Q: What does PBEsol give for TaHfC<sub>2</sub> in P4/mmm, tetragonal ((1,1) superlattice)?
A: The atomic volume is 11.5 Å3/atom.